Computed values

r2SCAN run on Na2ZnTaO4 in P-6m2, neutral Na-on-Zn antisite, 32-atom cell, from the pure elements finished: energy of formation = -1.82 eV
MACE-MPA-0 (machine-learned potential) run on tetragonal Al5Ta3 in P4/mmm, neutral Ta-site vacancy (site 1 of 3), Al-rich environment, 32 atoms per supercell finished: energy of formation = 0.97 eV
PBEsol run on rhombohedral Li2NbO6Ta in R3, neutral Nb-site vacancy, 40-atom supercell, referenced to the pure elements finished: energy of formation = 17.89 eV
PBEsol run on AgFeO2 in R-3m, neutral Fe vacancy, 28-atom cell, from the pure elements finished: energy of formation = 1.82 eV
PBEsol run on tetragonal HfO8Si2Zr in I-4m2, neutral Si-site vacancy (site 1 of 2), 36-atom supercell, referenced to the pure elements (remark: doubtful: it includes the strain energy of another functional's geometry) finished: energy of formation = 15.22 eV
MACE-MPA-0+D3(BJ) (machine-learned potential) run on monoclinic Al5GaSb6 in Pm, neutral Al on the Sb site (site 6 of 6), 24-atom supercell, referenced to the pure elements finished: energy of formation = 1.80 eV
LAK run on hexagonal CSi5 in P-6m2, neutral Si-site vacancy (site 1 of 5), Si-rich environment, 36 atoms per supercell (remark: doubtful: it includes the strain energy of another functional's geometry) finished: energy of formation = 1.95 eV
PBE+D3(BJ) run on NbMoS2Se2 in P-6m2, neutral S-on-Se antisite, 24-atom cell, from the pure elements finished: energy of formation = -0.45 eV